DFT results

Task: estimate the r2SCAN meta-GGA result for CdMg4S3Se2 in No. 160.
Answer: lowest optical phonon at the zone centre (negative if imaginary) 35.84 cm⁻¹, mean electronic relative permittivity 4.270, long-wavelength refractive index (mean over directions) 2.067 and birefringence (extraordinary less ordinary index) -0.002

Q: What does PET-OMat-S (machine-learned potential) give for PdAg3 in No. 139 (-1.5% strain applied along the [001] axis)?
A: The lowest optical phonon at the zone centre (negative if imaginary) is 116.5 cm⁻¹.

Q: What does DFT (PBE) give for Mg2SSe in P3m1?
A: The lowest optical phonon at the zone centre (negative if imaginary) is 73.21 cm⁻¹.

Task: estimate the SevenNet-l3i5 (machine-learned potential) result for Sc5AlN6 in P31m.
Answer: lowest optical phonon at the zone centre (negative if imaginary) 170.3 cm⁻¹

Task: estimate the Stillinger-Weber (force field) result for Cd3HgZnSe5 in No. 8.
Answer: lowest optical phonon at the zone centre (negative if imaginary) 52.93 cm⁻¹

Task: estimate the DFT (PBE) result for Sn2SSe in No. 166 (biaxially strained by -3% in the (10-10) plane).
Answer: lowest optical phonon at the zone centre (negative if imaginary) -49.81 cm⁻¹

Q: What does DFT (PBEsol) give for anti-CdCl2-type Cs2O in R-3m (-3.6% biaxial strain in the (0001) plane, other dimensions held)?
A: The lowest optical phonon at the zone centre (negative if imaginary) is 52.28 cm⁻¹, the mean electronic relative permittivity is 4.852 and the long-wavelength refractive index (mean over directions) is 2.203.

Q: What does RPBE give for cubic CsO4Cl?
A: The lowest optical phonon at the zone centre (negative if imaginary) is -29.34 cm⁻¹.

Task: estimate the PET-OMAD-S (machine-learned potential) result for Ag6InAu in No. 123.
Answer: lowest optical phonon at the zone centre (negative if imaginary) 69.51 cm⁻¹

Q: What does DFT (PBEsol) give for GeSi7 in No. 6 (+2.4% axial strain along [001] at fixed cross-section)?
A: The lowest optical phonon at the zone centre (negative if imaginary) is 78.80 cm⁻¹.

Task: estimate the DFT (PBE) result for Si2CO6 in No. 21.
Answer: lowest optical phonon at the zone centre (negative if imaginary) -141.1 cm⁻¹ and mean electronic relative permittivity 2.571

Q: What does rigid-ion Morse (force field) give for zinc metastannate (ZnSnO3) in No. 8 (remark: doubtful: it relaxed to a cell whose proportions differ from the given one's by over 8%)?
A: The lowest optical phonon at the zone centre (negative if imaginary) is -63.20 cm⁻¹.